compound, system, theory, remark, ¹¹⁵In hyperfine tensor average (A_xx + A_yy + A_zz)/3 [MHz], ¹¹⁵In A-tensor principal value (smallest by absolute value) [MHz], intermediate-magnitude principal value of the ¹¹⁵In hyperfine tensor [MHz], principal hyperfine parameter A_ii of ¹¹⁵In (largest in magnitude) [MHz]
"In-Ga-Zn oxide (amorphous, 5:1:3 metal atomic ratio)", "In atom (neighbours O at 2.14, 2.18, 2.27, 2.28, 2.31 and 2.33 Å; nearest metal In at 3.15 Å; 4.12 Å from the defect) at an O vacancy (charge +1; the missing O was bonded to 4 In; nearest metals In at 2.0 Å, In at 2.0 Å, In at 2.3 Å, In at 3.6 Å and In at 3.7 Å)", r²SCAN, not checked against measurements; a learned potential made the glass; it may ionize in a larger cell; this method's Ga and In couplings were 30 to 70% too small in two measured radicals; the isotropic part lacks core polarization; this form is never the stable one in HSE06, 113, 113, 113, 114
low-density amorphous InGaZnO4 (5.24 g/cm³), "In atom (neighbours O at 2.08, 2.12, 2.16, 2.16 and 2.22 Å; nearest metal Ga at 2.89 Å; 4.59 Å from the defect) at an O vacancy (charge +1; the missing O was bonded to 1 In and 2 Zn; nearest metals Zn at 2.0 Å, In at 2.2 Å, Zn at 2.9 Å, Ga at 3.1 Å and Ga at 3.3 Å)", LAK on r2SCAN geometries, not checked against measurements; a learned potential made the glass; it may ionize in a larger cell; the isotropic part lacks core polarization; this form is never the stable one in HSE06, 465, 460, 461, 473
"In-Ga-Zn oxide (amorphous, 1:4:1 metal atomic ratio)", "In atom (neighbours O at 2.03, 2.08, 2.11, 2.13 and 2.16 Å; nearest metal Ga at 2.85 Å; 4.74 Å from the defect) at an O vacancy holding one H (charge 0; as H on metal; the missing O was bonded to 1 In, 1 Ga and 1 Zn; nearest metals Ga at 1.7 Å, In at 1.8 Å, Zn at 2.1 Å, Ga at 3.5 Å and Zn at 3.6 Å)", r²SCAN, not checked against measurements; a learned potential made the glass; it may ionize in a larger cell; this method's Ga and In couplings were 30 to 70% too small in two measured radicals; the isotropic part lacks core polarization; this form is never the stable one in HSE06, 92.1, 89.3, 89.8, 97.2
"In-Ga-Zn oxide (amorphous, 1:2:1 metal atomic ratio)", "In atom (neighbours O at 2.18, 2.19, 2.19, 2.22, 2.23 and 2.23 Å; nearest metal Ga at 3.12 Å; 3.92 Å from the defect) at an O vacancy holding one H (charge 0; as H on metal; the missing O was bonded to 1 In and 2 Ga; nearest metals In at 1.5 Å, Ga at 1.8 Å, Zn at 2.3 Å, Ga at 2.8 Å and Zn at 3.7 Å)", HSE06 on r2SCAN geometries, not checked against measurements; a learned potential made the glass; this method's Ga and In couplings were 30 to 70% too small in two measured radicals; the isotropic part lacks core polarization; this form is never the stable one in HSE06, -27.8, -27.6, -27.7, -28.2
amorphous In-Ga-O with In:Ga = 1:2, "In atom (neighbours O at 2.08, 2.14, 2.17, 2.17 and 2.23 Å; nearest metal Ga at 3.14 Å; 4.77 Å from the defect) at an O vacancy holding one H (charge 0; as H on metal; the missing O was bonded to 2 Ga; nearest metals Ga at 1.6 Å, Ga at 1.9 Å, Ga at 2.6 Å, In at 3.2 Å and Ga at 3.5 Å)", r²SCAN, not checked against measurements; a learned potential made the glass; it may ionize in a larger cell; this method's Ga and In couplings were 30 to 70% too small in two measured radicals; the isotropic part lacks core polarization; this form is never the stable one in HSE06, 96.8, 95.2, 95.5, 99.6
amorphous In-Ga-O with In:Ga = 1:1, "In atom (neighbours O at 2.07, 2.10, 2.13, 2.19, 2.20 and 2.30 Å; nearest metal In at 3.17 Å; 2.67 Å from the defect) at interstitial H (charge 0; as H on metal; nearest metals Ga at 1.9 Å, Ga at 2.5 Å, In at 2.7 Å, Ga at 2.7 Å and In at 2.7 Å)", LAK on r2SCAN geometries, a learned potential made the glass; the isotropic part lacks core polarization; this form is never the stable one in HSE06, -51.1, -50.7, -50.9, -51.8
amorphous In-Ga-O with In:Ga = 1:5, "In atom (neighbours O at 2.11, 2.12, 2.15, 2.20 and 2.58 Å; nearest metal Ga at 2.93 Å; 2.09 Å from the defect) at an O vacancy holding one H (charge 0; as H on metal; the missing O was bonded to 1 In and 2 Ga; nearest metals Ga at 1.9 Å, In at 2.1 Å, Ga at 2.1 Å, Ga at 3.1 Å and Ga at 3.6 Å)", r²SCAN, not checked against measurements; a learned potential made the glass; this method's Ga and In couplings were 30 to 70% too small in two measured radicals; the isotropic part lacks core polarization; this form is never the stable one in HSE06, 1642, 1590, 1597, 1737
amorphous In-Ga-Zn oxide (In:Ga:Zn = 1:3:2), "In atom (neighbours O at 2.04, 2.07, 2.09 and 2.14 Å; nearest metal Zn at 3.29 Å; 2.37 Å from the defect) at an O vacancy (charge +1; the missing O was bonded to 2 In, 1 Ga and 1 Zn; nearest metals In at 2.1 Å, Zn at 2.2 Å, In at 2.4 Å, Ga at 3.0 Å and Zn at 3.1 Å)", r²SCAN, not checked against measurements; a learned potential made the glass; this method's Ga and In couplings were 30 to 70% too small in two measured radicals; the isotropic part lacks core polarization; this form is never the stable one in HSE06, 159, 152, 154, 171
amorphous In-Ga oxide (In:Ga = 3:1), "In atom (neighbours O at 2.13, 2.15, 2.16, 2.16, 2.17 and 2.60 Å; nearest metal Ga at 2.97 Å; 4.24 Å from the defect) at an O vacancy (charge +1; the missing O was bonded to 2 In and 1 Ga; nearest metals Ga at 1.8 Å, In at 2.1 Å, In at 2.7 Å, In at 2.9 Å and In at 3.7 Å)", LAK on r2SCAN geometries, not checked against measurements; a learned potential made the glass; the isotropic part lacks core polarization; this form is never the stable one in HSE06, 51.5, 49.9, 50.2, 54.4
amorphous In-Ga-Zn oxide (In:Ga:Zn = 2:1:1), "In atom (neighbours O at 2.03, 2.12, 2.15, 2.16 and 2.47 Å; nearest metal Ga at 3.10 Å; 2.49 Å from the defect) at an O vacancy (charge +1; the missing O was bonded to 3 In and 1 Zn; nearest metals In at 1.4 Å, In at 2.5 Å, In at 2.6 Å, Zn at 2.6 Å and Zn at 3.6 Å)", HSE06 on r2SCAN geometries, not checked against measurements; a learned potential made the glass; it may ionize in a larger cell; this method's Ga and In couplings were 30 to 70% too small in two measured radicals; the isotropic part lacks core polarization; this form is never the stable one in HSE06, 488, 478, 479, 507
"In-Ga-Zn oxide (amorphous, 3:2:1 metal atomic ratio)", "In atom (neighbours O at 2.13, 2.16, 2.16 and 2.26 Å; H at 2.32 Å; nearest metal In at 3.20 Å; 2.0 Å from the defect) at an O vacancy holding one H (charge 0; as H on metal; the missing O was bonded to 3 In; nearest metals In at 2.0 Å, In at 2.3 Å, In at 2.5 Å, In at 3.0 Å and In at 3.5 Å)", HSE06 on r2SCAN geometries, not checked against measurements; a learned potential made the glass; it may ionize in a larger cell; this method's Ga and In couplings were 30 to 70% too small in two measured radicals; the isotropic part lacks core polarization; this form is never the stable one in HSE06, 1704, 1664, 1669, 1778
amorphous In-Zn-O with In:Zn = 2:1, "In atom (neighbours O at 2.05, 2.13, 2.18, 2.19 and 2.19 Å; nearest metal In at 3.03 Å; 2.13 Å from the defect) at an O vacancy (charge +1; the missing O was bonded to 3 In; nearest metals In at 2.0 Å, In at 2.1 Å, In at 2.9 Å, In at 3.2 Å and In at 3.7 Å)", HSE06 on r2SCAN geometries, not checked against measurements; a learned potential made the glass; it may ionize in a larger cell; this method's Ga and In couplings were 30 to 70% too small in two measured radicals; the isotropic part lacks core polarization; this form is never the stable one in HSE06, 383, 375, 376, 397
"In-Ga-Zn oxide (amorphous, 1:1:2 metal atomic ratio)", "In atom (neighbours O at 2.13, 2.13, 2.20, 2.21, 2.21 and 2.38 Å; nearest metal Zn at 2.94 Å; 4.74 Å from the defect) at an O vacancy (charge +1; the missing O was bonded to 1 Ga and 2 Zn; nearest metals Ga at 1.8 Å, Zn at 2.0 Å, Zn at 2.4 Å, Zn at 3.5 Å and Zn at 3.7 Å)", r²SCAN, not checked against measurements; a learned potential made the glass; this method's Ga and In couplings were 30 to 70% too small in two measured radicals; the isotropic part lacks core polarization; this form is never the stable one in HSE06, 87.9, 83.8, 84.3, 95.5
"In-Ga-Zn oxide (amorphous, 4:2:3 metal atomic ratio)", "In atom (neighbours O at 2.13, 2.20, 2.21, 2.26, 2.26 and 2.33 Å; nearest metal Zn at 3.10 Å; 4.94 Å from the defect) at an O vacancy (charge +1; the missing O was bonded to 3 In and 1 Zn; nearest metals Zn at 2.0 Å, In at 2.1 Å, In at 2.5 Å, In at 3.0 Å and Zn at 3.6 Å)", LAK on r2SCAN geometries, not checked against measurements; a learned potential made the glass; it may ionize in a larger cell; the isotropic part lacks core polarization; this form is never the stable one in HSE06, 172, 167, 168, 180
amorphous In-Ga-Zn oxide (In:Ga:Zn = 2:3:1), "In atom (neighbours O at 2.04, 2.11, 2.14, 2.20 and 2.25 Å; nearest metal Zn at 3.06 Å; 4.73 Å from the defect) at an O vacancy (charge +1; the missing O was bonded to 1 In, 1 Ga and 2 Zn; nearest metals Zn at 1.9 Å, Zn at 1.9 Å, Ga at 2.0 Å, In at 2.4 Å and In at 3.3 Å)", r²SCAN, not checked against measurements; a learned potential made the glass; the structure isn't a minimum in HSE06; this method's Ga and In couplings were 30 to 70% too small in two measured radicals; the isotropic part lacks core polarization; this form is never the stable one in HSE06, 58.2, 57.8, 58.0, 58.9
amorphous In-Ga-Zn oxide (In:Ga:Zn = 3:1:1), "In atom (neighbours O at 1.97, 2.04, 2.09 and 2.10 Å; nearest metal In at 3.06 Å; 2.56 Å from the defect) at an O vacancy (charge +1; the missing O was bonded to 4 In; nearest metals In at 2.1 Å, In at 2.2 Å, In at 2.6 Å, In at 2.6 Å and In at 3.7 Å)", LAK on r2SCAN geometries, not checked against measurements; a learned potential made the glass; it may ionize in a larger cell; the isotropic part lacks core polarization; this form is never the stable one in HSE06, 92.0, 91.0, 92.0, 94.0
"In-Ga-Zn oxide (amorphous, 1:3:6 metal atomic ratio)", "In atom (neighbours O at 2.06, 2.07, 2.10, 2.13 and 2.24 Å; nearest metal Zn at 3.20 Å; 5.04 Å from the defect) at an O vacancy (charge +1; the missing O was bonded to 2 Ga and 1 Zn; nearest metals Ga at 1.7 Å, Zn at 2.6 Å, Zn at 3.1 Å, Ga at 3.2 Å and Zn at 3.5 Å)", LAK on r2SCAN geometries, not checked against measurements; a learned potential made the glass; the isotropic part lacks core polarization; this form is never the stable one in HSE06, 224, 219, 219, 234
"In-Ga-Zn oxide (amorphous, 5:1:6 metal atomic ratio)", "In atom (neighbours O at 2.06, 2.09, 2.22, 2.23 and 2.35 Å; nearest metal Zn at 3.26 Å; 2.27 Å from the defect) at an O vacancy (charge +1; the missing O was bonded to 4 In; nearest metals In at 1.7 Å, In at 2.2 Å, In at 2.3 Å, In at 2.4 Å and Zn at 3.7 Å)", HSE06 on r2SCAN geometries, not checked against measurements; a learned potential made the glass; it may ionize in a larger cell; this method's Ga and In couplings were 30 to 70% too small in two measured radicals; the isotropic part lacks core polarization; this form is never the stable one in HSE06, 251, 250, 251, 251
amorphous In-Zn-O with In:Zn = 1:5, "In atom (neighbours O at 2.11, 2.11, 2.12, 2.17 and 2.32 Å; nearest metal Zn at 2.89 Å; 2.74 Å from the defect) at interstitial H (charge 0; as H on metal; nearest metals Zn at 1.6 Å, Zn at 1.8 Å, In at 2.7 Å, Zn at 2.9 Å and Zn at 2.9 Å)", HSE06 on r2SCAN geometries, a learned potential made the glass; the structure isn't a minimum in HSE06; this method's Ga and In couplings were 30 to 70% too small in two measured radicals; the isotropic part lacks core polarization; this form is never the stable one in HSE06, -51.6, -50.0, -51.3, -53.5